YLuBi2 in P4/mmm was studied in LDA (VWN), where its density of states within about 0.2 eV of the Fermi level equals 0.140 states/eV per atom.
K2ZrTaO6 in Fm-3m ((001) biaxial strain, ε = +2.25%) was studied in HSE06, where its volume equals 14 Å³ per atom.
Within PBEsol, Hg3Zn2Se5 in Cm (uniaxially strained by +3% along [100]) is found to have a volume of 26 Å³ per atom.
VPt2Ge in I4/mmm was studied in r²SCAN (remark: not the ground state; doubtful: it includes the strain energy of another functional's geometry), where its energy of formation equals -0.4 eV per atom.